Simulation summary

Sc2InS4 [C2/m] by r²SCAN → mass density 3.48 g/cm3, signed distance to the hull of all other phases (positive above) 61 meV/atom, cohesive energy per atom 4.89 eV/atom
Rb16K7PbRh8Cl48 [Cm] by r²SCAN → atomic volume 32.8 Å³/atom
Y2Be2FeSi2O10 [P21/c] by r²SCAN → bulk modulus K 158 GPa
NaTaO3 [C2/m] by HSE → theoretical minimum direct band gap 5.38 eV, theoretical fundamental gap including spin–orbit effects 5.27 eV [experiment: NaTaO3 (perovskite, Pnma): band gap 4.0 eV (powder, solid-state synthesis at 850 °C), band gap 3.96 eV]
Cr4Re [I4/m], (310) surface by r²SCAN → surface energy per unit area 2.81 J/m^2
Ag2HgSiTe4 [I-42m], Ni substituting for Ag (NiAg) by r²SCAN+rVV10, against HSE06's band edges → donor CTL below the CB minimum 0.36 eV, ionization energy of the deepest defect level, measured from the nearer band edge 0.31 eV, defect emission peak energy 0.24 eV, classical capture barrier 0.11 eV
Ba24RuMo7O48 [P-1] by r²SCAN → ΔEf -2.75 eV/atom
NbPd6Al [P4/mmm], (001) surface by r²SCAN → surface energy per unit area 1.43 J/m^2